Simulation summary

crystal & space group & theory & result \\
\hline
potassium chromium vanadium oxide (KCrVO$_{6}$) & P$\bar{1}$ & DFT-PBEsol & density 3.08 g/cm^3 \\
thallium zinc scandium telluride (TlZnScTe$_{3}$) & R3m & r2SCAN+rVV10 & density 6.36 g/cm^3; energy relative to competing phases 24 meV atom⁻¹; E$_{coh}$ 3.50 eV/atom \\
lanthanum beryllium titanium oxide (La$_{2}$Be$_{2}$TiO$_{7}$) & P$\bar{4}$2$_{1}$m & DFT (r2SCAN) & density 5.08 g/cm^3; energy relative to competing phases 23 meV atom⁻¹; E$_{coh}$ 6.76 eV/atom \\
rubidium iron iodide (RbFeI$_{4}$) & P$\bar{1}$ & r2SCAN+U+rVV10 & density 4.24 g/cm^3 \\